[r2SCAN meta-GGA] Ca2Ni2Sn [Cmmm]: V/N = 21 Å3/atom
[r2SCAN meta-GGA] Hf2NiPd [C2/m]: V/N = 17 Å3/atom